Calculated properties

| Compound | Space group | System | Functional | Remark | Result |
|---|---|---|---|---|---|
| TiNi4Ga | Cmmm, orthorhombic | - | DFT-HSE06 | - | electronic DOS in a window of about ±0.2 eV centered on the Fermi energy 0.556 states/eV per atom |
| RhCo3Zn4 | P4/mmm | on the lattice of RhPt3Zn4 | DFT (LDA) | - | electronic DOS in a window of about ±0.2 eV centered on the Fermi energy 1.492 states/eV per atom; spin polarization near the Fermi level -81.40 %; largest on-site spin moment 1.062 μ_B |
| RbPtF6 | R-3m | - | DFT-PBEsol | doubtful: the cell's symmetry or starting geometry may have kept it from a lower structure | electronic DOS in a window of about ±0.2 eV centered on the Fermi energy 1.522 states/eV per atom |
| MgRhZn | P-62m, hexagonal | - | DFT-HSE06 | - | electronic DOS in a window of about ±0.2 eV centered on the Fermi energy 0.276 states/eV per atom |
| zinc blende cupric oxide | - | +2.4% uniaxial strain along [110], other dimensions held | HISS | doubtful: the cells may differ in a second way, such as a distortion that only some of them made, so their differences needn't come from the stated change | electronic DOS in a window of about ±0.2 eV centered on the Fermi energy 0.676 states/eV per atom; mean Fermi speed 4.159 10⁵ m/s; elastic strain energy -2.593 meV atom⁻¹; σ_uniaxial (tensile > 0) 0.212 GPa |
| Zr4C3N | Pm-3m, cubic | - | MS2 | - | electronic DOS in a window of about ±0.2 eV centered on the Fermi energy 0.193 states/eV per atom |
| TiV2MoN4 | P3m1 | - | DFT-HSE06 | - | electronic DOS in a window of about ±0.2 eV centered on the Fermi energy 0.354 states/eV per atom |
| Ba2TaO4 | I4/mmm | at 4 GPa | DFT-PBEsol | - | electronic DOS in a window of about ±0.2 eV centered on the Fermi energy 0.283 states/eV per atom |
| V5RuSi2 | P-4m2, tetragonal | on the lattice of V5RuGe2 | DFT (LDA) | - | electronic DOS in a window of about ±0.2 eV centered on the Fermi energy 0.545 states/eV per atom |
| Nb2CuC | R-3m, rhombohedral | - | DFT-r2SCAN | - | electronic DOS in a window of about ±0.2 eV centered on the Fermi energy 0.594 states/eV per atom; mean Fermi speed 3.940 10⁵ m/s |
| Ti2GaN | R3m | - | MS-B86bl | - | electronic DOS in a window of about ±0.2 eV centered on the Fermi energy 0.446 states/eV per atom; mean Fermi speed 3.572 10⁵ m/s; energy relative to the P63/mmc phase 27.05 meV atom⁻¹ |
| MnCrB2 | Amm2, orthorhombic | - | HISS | - | electronic DOS in a window of about ±0.2 eV centered on the Fermi energy 0.157 states/eV per atom; spin polarization near the Fermi level 1.18 %; largest on-site spin moment 3.567 μ_B |